Computed values

Within DFT (r2SCAN), Nb diffusion along the Σ13 (431)[-111] symmetric tilt grain boundary in bcc Mo (remark: this method missed its lab check) is found to have a migration barrier of the pair of substitutional Nb and a vacancy on Mo sites (along [-111]) of 1.62 eV, a migration barrier of the pair of substitutional Nb and a vacancy on Mo sites (along [2-57]) of 1.89 eV, a migration barrier of the Nb interstitial or interstitialcy (along [-111]) of 1.67 eV and a migration barrier of the Nb interstitial or interstitialcy (along [2-57]) of 1.67 eV.